MnCoAs (space group Pmm2) | MACE-MPA-0 (machine-learned potential) | formation energy from the elements: -0.18 eV/atom
NbHfO4 (space group I41/a, No. 88) | MACE-MPA-0 (machine-learned potential) | formation energy from the elements: -3.05 eV/atom
Sn2CuCo (space group P-3m1, No. 164) | r²SCAN (remark: doubtful: it includes the strain energy of another functional's geometry) | formation energy from the elements: 0.07 eV/atom
Cu2O (space group Pn-3m) | MACE-MPA-0 (machine-learned potential) | formation energy from the elements: -0.49 eV/atom; vs lab value: formation enthalpy -171 kJ/mol, or -0.591 eV/atom (298 K)
TaInSe4 (space group P2/m, No. 10) | GGA-PBEsol (remark: doubtful: it includes the strain energy of another functional's geometry) | formation energy from the elements: -0.53 eV/atom
AlSc2YN4 (space group Pmm2, No. 25) | MACE-MPA-0 (machine-learned potential) | formation energy from the elements: -1.54 eV/atom
ordered SnS0.75Se0.25 (space group C2/m, No. 12) | r²SCAN | formation energy from the elements: -0.39 eV/atom
CuInO (space group Cmme, No. 67) | GGA-PBEsol (remark: doubtful: it includes the strain energy of another functional's geometry) | formation energy from the elements: -0.42 eV/atom
ScGe2GaTe5 (space group P3m1, No. 156) | GGA-PBE (remark: doubtful: it includes the strain energy of another functional's geometry) | formation energy from the elements: -0.41 eV/atom
CaF2 (space group Fm-3m) | SevenNet-0 (machine-learned potential) | formation energy from the elements: -3.90 eV/atom; vs lab value: formation enthalpy -1219.6 kJ/mol (fluorite, 298 K)
Al3B5Ge (space group Amm2) | GGA-PBE | formation energy from the elements: 0.26 eV/atom
ReHfBa2O6 (space group P4/mmm, No. 123) | rSCAN (remark: doubtful: it includes the strain energy of another functional's geometry) | formation energy from the elements: -2.90 eV/atom
ordered MgSe0.25Te0.75 (space group P-4m2, No. 115) | GGA-PBEsol | formation energy from the elements: -0.91 eV/atom
ZrSnS4 (space group P3m1) | rev-vdW-DF2 | formation energy from the elements: -1.11 eV/atom
Au3Mn (space group Cmmm, No. 65) | GGA-PBE (remark: not the ground state; doubtful: it includes the strain energy of another functional's geometry) | formation energy from the elements: 0.06 eV/atom
ordered Co2Si0.75Ge0.25 (space group Pm, No. 6), FM ordering | GGA-PBEsol (remark: doubtful) | formation energy from the elements: -0.46 eV/atom